DFT results

| Crystal | Space group | System | Theory | net spin magnetic moment per cell [μ_B] | Largest local spin magnetic moment μ_spin [μ_B] |
|---|---|---|---|---|---|
| monoclinic ordered Mg0.5Zn0.5SiN2 | P2_1 | neutral Si on the N site (site 2 of 4), 32 atoms per supercell | GGA-PBEsol | 1 | 0.180 |